* Pt2Pd3Ge2Si3 (P3m1): SevenNet-0 (machine-learned potential) (remark: doubtful: it relaxed to a cell whose proportions differ from the given one's by over 8%) E_form -0.33 eV per atom